{"compound": "W2MoSi6", "space_group": "C222", "system": "(001) surface, 19.8 Å film", "method": "PBEsol", "surface energy per unit area [J m-2]": 2.3}
{"compound": "GeSiN2O", "space_group": "Cc", "system": "(010) surface, 8.6 Å film", "method": "PBE", "surface energy per unit area [J m-2]": 1.7}
{"compound": "(112̄0) Cd₂NF surface", "space_group": "R3̄m", "system": "3.5 Å thin film", "method": "PET-MAD-S 1.6 (machine-learned potential)", "surface energy per unit area [J m-2]": 0.9}
{"compound": "Ba2Ag2PBi", "space_group": "P-6m2", "system": "(11-20) surface, 7.1 Å film", "method": "PET-MAD-S 1.6 (machine-learned potential)", "surface energy per unit area [J m-2]": 0.7}
{"compound": "(112̄0) SrAlGe surface", "space_group": "P6̄m2", "system": "12.9 Å thin film", "method": "PBEsol", "surface energy per unit area [J m-2]": 0.9}
{"compound": "(010) LiBC₅ surface", "space_group": "Amm2", "system": "3.8 Å thin film", "method": "PET-OMAD-S (machine-learned potential)", "surface energy per unit area [J m-2]": 3.7}
{"compound": "GaAlN2", "space_group": "P3m1", "system": "(11-20) surface, 9.5 Å film", "method": "PET-OMAD-S+D3(BJ) (machine-learned potential)", "surface energy per unit area [J m-2]": 2.5}
{"compound": "(112̄0) ordered In₀.₅Ga₀.₅P₀.₅As₀.₅ surface", "space_group": "R3m", "system": "8.1 Å thin film", "method": "PW91", "surface energy per unit area [J m-2]": 0.5}
{"compound": "anatase-type SnO2", "space_group": "I41/amd", "system": "(001) surface, 5.2 Å film", "method": "LAK", "remark": "doubtful: it includes the strain energy of another functional's geometry", "surface energy per unit area [J m-2]": 1.7}
{"compound": "(001) MoCrSi₂ surface", "space_group": "P2₁", "system": "4.7 Å thin film", "method": "r2SCAN+rVV10", "remark": "doubtful: it includes the strain energy of another functional's geometry", "surface energy per unit area [J m-2]": 2.5}
{"compound": "(001) TiMoN₂O₂ surface", "space_group": "C2/m", "system": "12.6 Å thin film", "method": "optB88-vdW", "remark": "doubtful: it includes the strain energy of another functional's geometry", "surface energy per unit area [J m-2]": 0.8}
{"compound": "L10 AuAg", "space_group": "P4/mmm", "system": "(101) surface, 14.4 Å film", "method": "PBE", "surface energy per unit area [J m-2]": 0.7}
{"compound": "Heusler LiPd2Ga", "space_group": "Fm-3m", "system": "(110) surface, 4.2 Å film", "method": "PET-MAD-S 1.6 (machine-learned potential)", "surface energy per unit area [J m-2]": 1.1}
{"compound": "(110) CoTi surface", "space_group": "Pm3̄m", "system": "6.2 Å thin film", "method": "r2SCAN", "remark": "doubtful: it includes the strain energy of another functional's geometry", "surface energy per unit area [J m-2]": 1.8}
{"compound": "γ-CuBr", "space_group": "F-43m", "system": "(110) surface, 11.8 Å film", "method": "PET-MAD-S 1.6 (machine-learned potential)", "remark": "doubtful: the cells may differ in a second way, such as a distortion that only some of them made, so their differences needn't come from the stated change", "surface energy per unit area [J m-2]": 0.0}
{"compound": "(101̄0) TiAlC₂ surface", "space_group": "R3̄m", "system": "3.6 Å thin film", "method": "LDA", "remark": "doubtful: it includes the strain energy of another functional's geometry", "surface energy per unit area [J m-2]": 1.9}
{"compound": "(112̄0) ordered Mg₀.₅Zn₀.₅Te surface", "space_group": "P3m1", "system": "11.2 Å thin film", "method": "PBE", "surface energy per unit area [J m-2]": 0.2}
{"compound": "(001) fcc Au surface", "system": "22.4 Å thin film", "method": "revPBE", "remark": "doubtful: it includes the strain energy of another functional's geometry", "surface energy per unit area [J m-2]": 0.6, "experiment": "Au (Fm-3m): mean surface energy = 1.39 J/m² (at melting point)"}
{"compound": "(101̄0) α-LiAlO₂ surface", "space_group": "R3̄m", "system": "8.2 Å thin film", "method": "MACE-MPA-0 (machine-learned potential)", "surface energy per unit area [J m-2]": 3.1}
{"compound": "(100) In₃NAs₂ surface", "space_group": "I4̄m2", "system": "4.1 Å thin film", "method": "PBEsol", "surface energy per unit area [J m-2]": 0.5}
{"compound": "Ge4Si3C", "space_group": "P3m1", "system": "(11-20) surface, 5.6 Å film", "method": "r2SCAN", "surface energy per unit area [J m-2]": 0.7}
{"compound": "chromatite (CaCrO₄)", "system": "(110) surface plane, 10.4 Å thin film", "method": "PBE", "remark": "doubtful", "surface energy per unit area [J m-2]": 0.4}
{"compound": "(112̄0) K₄BePAs surface", "space_group": "R3m", "system": "14.2 Å thin film", "method": "RPBE+D3", "remark": "doubtful: it includes the strain energy of another functional's geometry", "surface energy per unit area [J m-2]": 0.4}
{"compound": "(112̄0) ordered In₀.₆Al₀.₄As surface", "space_group": "R3m", "system": "8.4 Å thin film", "method": "LDA", "remark": "doubtful: it includes the strain energy of another functional's geometry", "surface energy per unit area [J m-2]": 0.7}